Computed values

With DFT (r2SCAN), we obtain for the (001) surface of β-MoGe2 [I4/mmm] (ending in Ge over Mo) a surface formation energy of 1.55 J/m2. With DFT (r2SCAN), we obtain for the (0001) surface of TlScMo2O8 [P-3m1] (ending in half a plane of Tl over O) a surface formation energy of 0.19 J/m2. With DFT (r2SCAN), we obtain for the (101) facet of tetragonal Ba₂PdO₂F₂ [I4/mmm, #139] (a half-occupied layer of PdO termination above F) a surface formation energy of 0.63 J/m2. Calculations on the (103) facet of Ruddlesden-Popper Sr₃Fe₂O₇ (a half-occupied layer of FeO termination above a half-occupied layer of Sr, O, a half-occupied layer of FeO and O) with DFT (r2SCAN) yield a surface formation energy of 1.52 J/m2. Calculations on the (101̄10) facet of rhombohedral Bi₂SnTe₄ [R3̄m, #166] (Te termination above Bi) with r²SCAN+rVV10 yield a surface formation energy of 0.36 J/m2. With r²SCAN+rVV10, we obtain for the (001) facet of tetragonal Ni₅AsTe₂ [I4/mmm, #139] (Te termination above 2 Ni) a surface formation energy of 0.25 J/m2. With r²SCAN+rVV10, we obtain for the (40-1) surface of BiInS [C2/m] (ending in Bi over InS) a surface formation energy of 0.37 J/m2. With DFT (r2SCAN), we obtain for the (0001) facet of trigonal Pt₂In₃ [P3̄m1, #164] (In termination above Pt) a surface formation energy of 1.03 J/m2. Calculations on the (112̄) facet of alpha-BaSn(PO₄)₂ (O termination above O and 2 O) with DFT (r2SCAN) yield a surface formation energy of 0.76 J/m2. With DFT (r2SCAN), we obtain for the (110) facet of rocksalt SnAs [Fm3̄m, #225] (SnAs termination above SnAs) a surface formation energy of 0.51 J/m2. With r²SCAN+rVV10, we obtain for the (11-20) surface of SnBi3 [R-3m] (ending in half a plane of SnBi over 2 Bi) a surface formation energy of 0.57 J/m2. With DFT (r2SCAN), we obtain for the (110) facet of orthorhombic NaHoGeO₄ [Pnma, #62] (2 O termination above GeO₂) a surface formation energy of 1.51 J/m2. Calculations on the (110) facet of cubic Laves phase HfCo₂ (a half-occupied layer of Co termination above HfCo) with DFT (r2SCAN) yield a surface formation energy of 2.63 J/m2. Calculations on the (110) surface of AgHg2InS4 [I-42m] (ending in half a plane of Hg2S2 over AgInS2) with r²SCAN+rVV10 yield a surface formation energy of 0.47 J/m2. With DFT (r2SCAN), we obtain for the (112̄0) facet of hexagonal SrCo₂Al₉ [P6/mmm, #191] (a half-occupied layer of Al termination above 2 Al and SrCo₂Al₃) a surface formation energy of 1.53 J/m2. With DFT (r2SCAN), we obtain for the (010) surface of LiHSeO3 [P212121] (ending in O over O and LiH) a surface formation energy of 0.32 J/m2.